DFT results

Formula & Space group & Theory & Result \\
\hline
intermetallic MgYbGa4 & P-6m2 & SevenNet-0 (machine-learned potential) & heat of formation -0.39 eV/atom \\
intermetallic TiCuAl2 & R-3m & LDA & density of states within about 0.2 eV of the Fermi energy 0.752 states/eV per atom \\